{"formula": "K₄Nb₂Si₈O₂₃", "sg": "#2", "xc": "r2SCAN shifted to the HSE06 gap", "direct optical absorption onset E_onset at 1 μm⁻¹ [eV]": 5.83, "computed excess of the optical onset over the energy gap [eV]": 0.10, "direct optical absorption onset E_onset at 10 μm⁻¹ [eV]": 6.11, "linear absorption coefficient (direct transitions, 589 nm) [per μm]": 0.00, "ideal solar cell efficiency η (thickness L = 0.5 μm, direct absorption) [%]": 0.0}
{"formula": "CdSn2O2BrCl", "sg": "Cm", "xc": "r2SCAN+rVV10 shifted to the HSE06 gap", "direct optical absorption onset E_onset at 1 μm⁻¹ [eV]": 2.99, "computed excess of the optical onset over the energy gap [eV]": 0.15, "direct optical absorption onset E_onset at 10 μm⁻¹ [eV]": 3.80, "linear absorption coefficient (direct transitions, 589 nm) [per μm]": 0.00, "ideal solar cell efficiency η (thickness L = 0.5 μm, direct absorption) [%]": 4.3}
{"formula": "CdZn₂S₃", "sg": "#9", "xc": "r2SCAN shifted to the HSE06 gap", "direct optical absorption onset E_onset at 1 μm⁻¹ [eV]": 2.85, "computed excess of the optical onset over the energy gap [eV]": 0.03, "direct optical absorption onset E_onset at 10 μm⁻¹ [eV]": 4.02, "linear absorption coefficient (direct transitions, 589 nm) [per μm]": 0.00, "ideal solar cell efficiency η (thickness L = 0.5 μm, direct absorption) [%]": 6.3}
{"formula": "Pr₄NS₃Cl₃", "sg": "#186", "xc": "r2SCAN shifted to the HSE06 gap", "remark": "4f levels left out", "direct optical absorption onset E_onset at 1 μm⁻¹ [eV]": 4.10, "computed excess of the optical onset over the energy gap [eV]": 0.10, "direct optical absorption onset E_onset at 10 μm⁻¹ [eV]": 4.24, "linear absorption coefficient (direct transitions, 589 nm) [per μm]": 0.00, "ideal solar cell efficiency η (thickness L = 0.5 μm, direct absorption) [%]": 0.0}
{"formula": "C₁₀H₁₂CdO₈", "sg": "#15", "xc": "r2SCAN+rVV10 shifted to the HSE06 gap", "direct optical absorption onset E_onset at 1 μm⁻¹ [eV]": 4.56, "computed excess of the optical onset over the energy gap [eV]": 0.00, "direct optical absorption onset E_onset at 10 μm⁻¹ [eV]": 4.59, "linear absorption coefficient (direct transitions, 589 nm) [per μm]": 0.00, "ideal solar cell efficiency η (thickness L = 0.5 μm, direct absorption) [%]": 0.0}
{"formula": "K₂SiH₂F₄", "sg": "#12", "xc": "r2SCAN shifted to the HSE06 gap", "direct optical absorption onset E_onset at 1 μm⁻¹ [eV]": 8.19, "computed excess of the optical onset over the energy gap [eV]": 0.00, "direct optical absorption onset E_onset at 10 μm⁻¹ [eV]": 8.48, "linear absorption coefficient (direct transitions, 589 nm) [per μm]": 0.00, "ideal solar cell efficiency η (thickness L = 0.5 μm, direct absorption) [%]": 0.0}
{"formula": "ordered Ba₀.₅Ca₀.₅ZrO₃", "sg": "#65", "xc": "r2SCAN shifted to the HSE06 gap", "direct optical absorption onset E_onset at 1 μm⁻¹ [eV]": 5.12, "computed excess of the optical onset over the energy gap [eV]": 0.46, "direct optical absorption onset E_onset at 10 μm⁻¹ [eV]": 5.61, "linear absorption coefficient (direct transitions, 589 nm) [per μm]": 0.00, "ideal solar cell efficiency η (thickness L = 0.5 μm, direct absorption) [%]": 0.0}
{"formula": "Li₂Sr₅Cl₁₂", "sg": "#12", "xc": "r2SCAN+rVV10 shifted to the HSE06 gap", "direct optical absorption onset E_onset at 1 μm⁻¹ [eV]": 6.39, "computed excess of the optical onset over the energy gap [eV]": 0.19, "direct optical absorption onset E_onset at 10 μm⁻¹ [eV]": 7.25, "linear absorption coefficient (direct transitions, 589 nm) [per μm]": 0.00, "ideal solar cell efficiency η (thickness L = 0.5 μm, direct absorption) [%]": 0.0}
{"formula": "Lu₂(CN₂)₃", "sg": "#167", "xc": "r2SCAN shifted to the HSE06 gap", "direct optical absorption onset E_onset at 1 μm⁻¹ [eV]": 5.50, "computed excess of the optical onset over the energy gap [eV]": 0.08, "direct optical absorption onset E_onset at 10 μm⁻¹ [eV]": 5.50, "linear absorption coefficient (direct transitions, 589 nm) [per μm]": 0.00, "ideal solar cell efficiency η (thickness L = 0.5 μm, direct absorption) [%]": 0.0}
{"formula": "Ta₂O₅", "sg": "#8", "xc": "r2SCAN shifted to the HSE06 gap", "direct optical absorption onset E_onset at 1 μm⁻¹ [eV]": 4.82, "computed excess of the optical onset over the energy gap [eV]": 0.14, "direct optical absorption onset E_onset at 10 μm⁻¹ [eV]": 5.21, "linear absorption coefficient (direct transitions, 589 nm) [per μm]": 0.00, "ideal solar cell efficiency η (thickness L = 0.5 μm, direct absorption) [%]": 0.0}
{"formula": "C₁₇H₁₈BrO₂P", "sg": "#2", "xc": "r2SCAN+rVV10 shifted to the HSE06 gap", "direct optical absorption onset E_onset at 1 μm⁻¹ [eV]": 4.86, "computed excess of the optical onset over the energy gap [eV]": 0.13, "direct optical absorption onset E_onset at 10 μm⁻¹ [eV]": 4.95, "linear absorption coefficient (direct transitions, 589 nm) [per μm]": 0.00, "ideal solar cell efficiency η (thickness L = 0.5 μm, direct absorption) [%]": 0.0}
{"formula": "BaCaMn₂O₅", "sg": "#123", "xc": "r2SCAN+U shifted to the HSE06 gap", "direct optical absorption onset E_onset at 1 μm⁻¹ [eV]": 3.22, "computed excess of the optical onset over the energy gap [eV]": 0.25, "direct optical absorption onset E_onset at 10 μm⁻¹ [eV]": 3.72, "linear absorption coefficient (direct transitions, 589 nm) [per μm]": 0.00, "ideal solar cell efficiency η (thickness L = 0.5 μm, direct absorption) [%]": 2.5}
{"formula": "TmBr₂F", "sg": "#71", "xc": "r2SCAN+rVV10 shifted to the HSE06 gap", "remark": "4f levels left out", "direct optical absorption onset E_onset at 1 μm⁻¹ [eV]": 5.37, "computed excess of the optical onset over the energy gap [eV]": 0.50, "direct optical absorption onset E_onset at 10 μm⁻¹ [eV]": 5.56, "linear absorption coefficient (direct transitions, 589 nm) [per μm]": 0.00, "ideal solar cell efficiency η (thickness L = 0.5 μm, direct absorption) [%]": 0.0}
{"formula": "CsVIO6", "sg": "P312", "xc": "r2SCAN shifted to the HSE06 gap", "direct optical absorption onset E_onset at 1 μm⁻¹ [eV]": 3.08, "computed excess of the optical onset over the energy gap [eV]": 0.13, "direct optical absorption onset E_onset at 10 μm⁻¹ [eV]": 3.31, "linear absorption coefficient (direct transitions, 589 nm) [per μm]": 0.00, "ideal solar cell efficiency η (thickness L = 0.5 μm, direct absorption) [%]": 3.4}
{"formula": "C₁₂H₂₂CoO₆", "sg": "#2", "xc": "r2SCAN+rVV10 shifted to the HSE06 gap", "direct optical absorption onset E_onset at 1 μm⁻¹ [eV]": 4.29, "computed excess of the optical onset over the energy gap [eV]": 0.55, "direct optical absorption onset E_onset at 10 μm⁻¹ [eV]": 4.40, "linear absorption coefficient (direct transitions, 589 nm) [per μm]": 0.00, "ideal solar cell efficiency η (thickness L = 0.5 μm, direct absorption) [%]": 0.0}
{"formula": "LiUNbO₆", "sg": "#14", "xc": "r2SCAN shifted to the HSE06 gap", "direct optical absorption onset E_onset at 1 μm⁻¹ [eV]": 4.01, "computed excess of the optical onset over the energy gap [eV]": 0.27, "direct optical absorption onset E_onset at 10 μm⁻¹ [eV]": 4.21, "linear absorption coefficient (direct transitions, 589 nm) [per μm]": 0.00, "ideal solar cell efficiency η (thickness L = 0.5 μm, direct absorption) [%]": 0.0}